Crystal	System	Functional	Remark	Isotropic part of the ²⁹Si hyperfine tensor [MHz]	Anisotropic ²⁹Si hyperfine constant b (A∥ = a + 2b) [MHz]
diamond cubic silicon	Fe–Zn defect pair (Feᵢ–Zn(Si)), charge -1, spin 3/2, about C3v symmetry, nucleus: Si with 4 Si at 2.34 to 2.39 Å and 1 Fe at 2.46 Å, 2.46 Å from the atom with the most spin, mean of 3 alike	r2SCAN on HSE06 geometries	the isotropic part lacks core polarization	-5.05	1.58